With SCAN+rVV10, we obtain for S(N) (site 3 of 7) in V₂W₆CN₇ (space group P3m1) (14.3% S substitution) a density of states within about 0.4 eV of the Fermi level of 0.418 states/eV per atom.

With HSE06, we obtain for neutral Hᵢ in La₂AlGe₂ (space group P4/mbm) (30-atom supercell) a density of states within about 0.4 eV of the Fermi level of 0.393 states/eV per atom.

Calculations on Ba2Au2Al6Si3 (space group I4mm) with HSE06 yield a density of states within about 0.4 eV of the Fermi level of 0.261 states/eV per atom.

Calculations on Zr(Mn) in MnGaGe (space group P4/nmm) (25% Zr substitution) with LDA yield a density of states within about 0.4 eV of the Fermi level of 0.542 states/eV per atom, a spin polarisation near the Fermi level of -10.80 %, a net spin moment of the cell of 8.806 μB and a largest spin moment on one atom of 3.269 μB.

With PBEsol, we obtain for neutral v(Se) in Y₄SiSeS₂ (space group P2/m) (32-atom supercell) a density of states within about 0.4 eV of the Fermi level of 0.350 states/eV per atom.

With PBEsol, we obtain for Sn(Sb) in ordered Sc₂As₀.₅Sb₀.₅Bi (space group P2/m) (1 out of 4) a density of states within about 0.4 eV of the Fermi level of 0.288 states/eV per atom.

Calculations on neutral As(Rh) in LaRhNiSnAs (space group P4/nmm) (30-atom supercell) with HSE06 yield a density of states within about 0.4 eV of the Fermi level of 0.372 states/eV per atom.

Calculations on neutral Bᵢ in Zr₆CoAs₂ (space group P31m) (27-atom supercell) with r2SCAN yield a density of states within about 0.4 eV of the Fermi level of 0.662 states/eV per atom.

Calculations on neutral v(Hf) in HfFePtAl (space group F-43m) (32-atom supercell) with r2SCAN yield a density of states within about 0.4 eV of the Fermi level of 0.512 states/eV per atom, a spin polarisation near the Fermi level of -5.24 %, a net spin moment of the cell of 13.17 μB and a largest spin moment on one atom of 2.620 μB.

With PBEsol, we obtain for neutral Fe(Cr) in CrFeNi₆ (space group P4/mmm) (32-atom supercell) a density of states within about 0.4 eV of the Fermi level of 1.071 states/eV per atom, a spin polarisation near the Fermi level of -6.25 %, a net spin moment of the cell of 29.64 μB and a largest spin moment on one atom of 2.952 μB.

With r2SCAN, we obtain for neutral Hᵢ in Ba₄SbS₂ (space group P2₁/m) (28-atom supercell) a density of states within about 0.4 eV of the Fermi level of 0.455 states/eV per atom.

Calculations on Li(Ag) in Au₄Ag (space group I4/mmm) (1 out of 5) with r2SCAN+SOC yield a density of states within about 0.4 eV of the Fermi level of 0.249 states/eV per atom.

With PBEsol, we obtain for Ir(Pt) (site 3 of 3) in V₄Pt₅Pd (space group P4/mmm) (20% Ir substitution) a density of states within about 0.4 eV of the Fermi level of 0.847 states/eV per atom.

Calculations on MgNbFeNi (space group F-43m) with BEEF-vdW yield a density of states within about 0.4 eV of the Fermi level of 0.887 states/eV per atom.

With rVV10, we obtain for Fe(W) (6-fold site) in NbWS₃Te (space group Pmm2) (25% Fe substitution) a density of states within about 0.4 eV of the Fermi level of 0.447 states/eV per atom.

With BEEF-vdW, we obtain for Re(Mn) in L12 Mn₃Ge (1 out of 24) a density of states within about 0.4 eV of the Fermi level of 1.102 states/eV per atom, a spin polarisation near the Fermi level of -20.80 %, a net spin moment of the cell of 54.94 μB and a largest spin moment on one atom of 2.616 μB.

Calculations on a neutral Nb vacancy in ZrNbTe4 (space group C2/m) (36-atom cell) with r2SCAN+D3(BJ) yield a density of states within about 0.4 eV of the Fermi level of 0.480 states/eV per atom.

With r2SCAN, we obtain for NbV₅ (space group P2/m) a density of states within about 0.4 eV of the Fermi level of 1.533 states/eV per atom.

Calculations on a neutral Ga interstitial in YGa6 (space group P4/nbm) (28-atom cell) with HISS yield a density of states within about 0.4 eV of the Fermi level of 0.191 states/eV per atom.

With r2SCAN, we obtain for B(C) in gamma-MoC (space group P-6m2) (1 out of 18) a density of states within about 0.4 eV of the Fermi level of 0.249 states/eV per atom.

With SOGGA, we obtain for a neutral Ru vacancy (next to 3 Ga and 5 Ti) in Ti2Ru3Ga (space group P-3m1) (36-atom cell) a density of states within about 0.4 eV of the Fermi level of 0.614 states/eV per atom.

Calculations on neutral v(Ba) (site 1 of 2) in Ba₃InSb₂O₉ (space group P-3m1) (45-atom supercell) with mBEEF yield a density of states within about 0.4 eV of the Fermi level of 0.033 states/eV per atom.

With vdW-DF2, we obtain for neutral As(Cu) (4-fold site) in La₂Cu₃AuAs₄ (space group P-4m2) (40-atom supercell) a density of states within about 0.4 eV of the Fermi level of 0.324 states/eV per atom.

With r2SCAN+SOC, we obtain for PtPd8Sn2 (space group Immm) a density of states within about 0.4 eV of the Fermi level of 0.549 states/eV per atom.

Calculations on Ta(V) (next to 8 Mo and 6 V) in VMo (space group Pmmn) (12.5% Ta substitution) with r2SCAN-L yield a density of states within about 0.4 eV of the Fermi level of 0.882 states/eV per atom.

With HSE06, we obtain for Sb(Ge) in A15 Mo₃Ge (1 out of 8) a density of states within about 0.4 eV of the Fermi level of 0.406 states/eV per atom.

With r2SCAN, we obtain for Ti4C3N (space group Pm-3m) a density of states within about 0.4 eV of the Fermi level of 0.231 states/eV per atom.

With r2SCAN, we obtain for Nb3Bi (space group Pm-3n) a density of states within about 0.4 eV of the Fermi level of 0.564 states/eV per atom.

With r2SCAN, we obtain for neutral v(Y) in AuCu3-type YTl₃ (space group Pm-3m) (32-atom supercell) a density of states within about 0.4 eV of the Fermi level of 0.525 states/eV per atom.

With PBEsol, we obtain for Ni5CuGe2 (space group Pbam) a density of states within about 0.4 eV of the Fermi level of 0.504 states/eV per atom.

With HISS, we obtain for ordered CaZn₂In₀.₅Ga₁.₅ (space group C222) a density of states within about 0.4 eV of the Fermi level of 0.282 states/eV per atom.

With optB88-vdW, we obtain for a neutral Ru-on-P antisite in YbRu2P2 (space group I4/mmm) (25-atom cell) a density of states within about 0.4 eV of the Fermi level of 0.563 states/eV per atom.